DFT results

| Crystal | Symmetry | Functional | Density of states within about 0.2 eV of the Fermi level [states/eV per atom] |
|---|---|---|---|
| VMoGe4 | Cmmm | LDA | 0.407 |